DFT results

crystal  symmetry  system  theory  remark  result  observed
tetragonal Ga1 O6 Sr2 V1  P4/mmm  -  PW91  -  density of states within about 0.2 eV of the Fermi level 0.085 states/eV per atom  -
HfZrTi2Si4  Pmmm  at 12 GPa  r²SCAN  -  density of states within about 0.2 eV of the Fermi level 0.455 states/eV per atom  -
ZrTi4N5  I4/mmm  -  r²SCAN  -  density of states within about 0.2 eV of the Fermi level 0.390 states/eV per atom  -
rock-salt niobium nitride  -  -  revTPSS  -  density of states within about 0.2 eV of the Fermi level 0.503 states/eV per atom; mean Fermi velocity 8.023 10⁵ m/s; energy relative to the wurtzite structure -300.2 meV/atom  -
NiPd  P-3m1  -  GGA-PBE  -  density of states within about 0.2 eV of the Fermi level 1.986 states/eV per atom; mean Fermi velocity 1.970 10⁵ m/s; spin polarisation near the Fermi level -75.72 %; largest spin moment on one atom 0.817 μB  -
TiCo  Pm-3m  at 8 GPa  RPBE  doubtful  density of states within about 0.2 eV of the Fermi level 0.868 states/eV per atom; spin polarisation near the Fermi level 44.49 %; largest spin moment on one atom 0.933 μB  -
trigonal As4 C1 Mo1 W4  P3m1  (11-20) biaxial strain, ε = -2.25%  r²SCAN  -  density of states within about 0.2 eV of the Fermi level 0.355 states/eV per atom; energy relative to the unstrained cell 23.08 meV/atom; mean in-plane stress, positive in tension -11.10 GPa  -
LaMnSi2  Cmcm  +1% biaxial strain in the (010) plane  GGA-PBEsol  -  density of states within about 0.2 eV of the Fermi level 0.478 states/eV per atom; spin polarisation near the Fermi level -23.86 %; largest spin moment on one atom 1.743 μB; energy relative to the unstrained cell 2.618 meV/atom; mean in-plane stress, positive in tension 2.209 GPa  unstrained LaMnSi2 (TbFeSi2 type, Cmcm): ordered moment 2.07 μB (for Mn, neutron diffraction)
hexagonal Sn2 V1  P6_222  -  optB86b-vdW  -  density of states within about 0.2 eV of the Fermi level 0.716 states/eV per atom; spin polarisation near the Fermi level 28.80 %; largest spin moment on one atom 0.501 μB  -
orthorhombic Pd1 Pt1 Si2  Pmn2_1  uniaxial strain ∥ [010]: +1.5%  GGA-PBE  -  density of states within about 0.2 eV of the Fermi level 0.244 states/eV per atom  -
monoclinic Ge2 Hf1 Si1  Pm  -  GGA-PBE  -  density of states within about 0.2 eV of the Fermi level 0.587 states/eV per atom; mean Fermi velocity 4.126 10⁵ m/s  -
body-centered cubic niobium  -  -  GGA-PBEsol  -  density of states within about 0.2 eV of the Fermi level 1.502 states/eV per atom; mean Fermi velocity 5.656 10⁵ m/s  -